Simulation summary

According to B3LYP-D4/C-PCM, aqueous acid attack by H$_{3}$O⁺ on cluster-modeled TiO$_{2}$ (Ti(OH)F$_{2}$-OTi(OH)$_{3}$) with hydrolytic Ti-O bond rupture (hydrolysis reaction, 3 additional explicit waters, etchant concentration 1 mol/L) (remark: this method missed its lab check; the metal has fewer neighbors than in many solids, so may react far more easily than its film; the metal may hold too few waters; ωB97M-V's barriers on metals are below measured ones; forms with a further bridge, which can be much lower, were left out) has a free energy rise between the two structures that determine the ωB97M-V barrier (25 °C) of 38.6 kJ/mol.

At the optB88-vdW//rev-vdW-DF2 level, the SiH$_{3}$N(CH$_{3}$)$_{2}$* → SiH$_{2}$N(CH$_{3}$)$_{2}$* + H* step on IrSi(011) with Si termination, axes b < a < c, and 19.1 Ir per nm² preadsorbed (slab cell with a surface area of 1.57 nm²) (remark: the same calculation in rev-vdW-DF2 missed its lab check on clean surfaces' barriers; it may split as it lands; the saddle is mainly another motion than the bond's breaking) shows a transition-state energy relative to the adsorbed reactant of 0.11 eV.

According to r²SCAN+rVV10, the band of the bend of OH bonded to two Zn (mixed with the bend of OH bonded to Ga; the higher in wavenumber of 2 such; one mode per cell) at the reacting site before the step O-SiH3* + H2O → O-SiH2(OH)* + H2 (earlier: SiH3(NiPr2) binds at O-H and loses NiPr2 as HNiPr2) on a-InGaZnO$_{4}$ with 6.9 surface OH sites per nm² (1.2 nm² per periodic cell) (remark: such values missed their lab check in r2SCAN+rVV10; one small patch, and a learned potential made the glass) has an ω$_{harm}$ of 854 cm^-1.

According to RPBE ΔSCF on r²SCAN+rVV10 geometries, a Cl atom (bonded to W, and to Si of the surface; one of 3 alike) of intact adsorbed WCl5 on bare CoSi2(111), ending in a Si-Co-Si trilayer (coverage 0.91 per nm²) (remark: its lab check passed, but had no case like this; may be in another magnetic state; at best metastable, as a reacted form is lower) has a Cl 2p3/2 binding energy (referenced to the Fermi level, calibrated to one measured line) of 198.79 eV.